r2SCAN meta-GGA gives H at the Σ13 (510)[001] symmetric tilt grain boundary in fcc Cu (one solute atom per 0.98 nm²) (remark: not checked against measurements) a free-surface segregation energy from an interstitial site in bulk Cu (negative if bound) (solute left where the cleavage finds it) of -0.67 eV.